DFT results

transition-state theory on optB88-vdW//r2SCAN+rVV10 predicts that the reaction [C5HF6O2]* + Mo(CO)6 → [C5HF6O2]Mo(CO)5* + CO at a full inhibitor layer of hexafluoroacetylacetone (enol) (bound by Hhfac → C5HO2F6* + ½ H2; 2.8 per nm²), less one molecule per cell, on bare TiN(100) (1.78 nm² cell, gas at 10 Pa) (remark: not checked against measurements; from a constrained structure, not a true saddle; its electronic state is in doubt; the final products' energy is unknown; with estimated vibrations) has a log10(net TOF / s⁻¹) at 150 °C, without competing reactions of -30.3, a log10(net TOF / s⁻¹) at 250 °C, without competing reactions of -24.9 and a log10(net TOF / s⁻¹) at 350 °C, without competing reactions of -21.2.

transition-state theory on HSE06-D3(BJ)//r2SCAN+rVV10 predicts that the reaction Ir(MeCp)(chd) → Ir(MeCp)* + chd (Ir(MeCp)(chd) = (1,3-cyclohexadiene)(methylcyclopentadienyl)iridium) on a-SiO2 slab with 4.1 surface OH per nm² (surface cell area 1.45 nm², p = 10 Pa) (remark: r2SCAN+rVV10 missed its lab check on sticking probabilities; one patch of a glass that a learned potential made; the products lie above the transition state; the slab has a lower form; with estimated vibrations) has a decadic logarithm of the rate coefficient in s⁻¹ for reaction out of the adsorbed state at 250 °C of -8.4.

RPBE//r2SCAN+rVV10 gives the reaction CH3S* + H2O → MeSH + OH* at a full inhibitor layer of methanethiol (bound by MeSH → CH3S* + ½ H2; 8.1 per nm²) on clean W(110) (1.48 nm² of surface per supercell) (remark: r2SCAN+rVV10 missed its lab check on layers' densities and losses) a reaction energy from the separated reactants to the separated products, with the surface annealed of -0.18 eV.

transition-state theory on HSE06-D3(BJ)//r2SCAN+rVV10 gives the reaction C8H11O2Si* + H2O → C8H12O3Si + H* at a full inhibitor layer of trimethoxy(phenyl)silane (bound by SiPh(OMe)3 + H* → SiC8H11O2* + CH4O; 2.5 per nm²) on amorphous HfO2 with 6.7 OH per nm² (1.19 nm² cell, gas at 10 Pa) (remark: r2SCAN+rVV10 missed its lab check on layers' densities and losses; a higher saddle may lie on the way; one patch of a glass that a learned potential made; the loss may only thin the layer; with estimated vibrations) a log10(net TOF / s⁻¹) at 150 °C, without competing reactions of -8.5, a log10(net TOF / s⁻¹) at 250 °C, without competing reactions of -6.3, a log10(net TOF / s⁻¹) at 350 °C, without competing reactions of -4.7 and a log10(net TOF / s⁻¹) at 450 °C, without competing reactions of -3.6.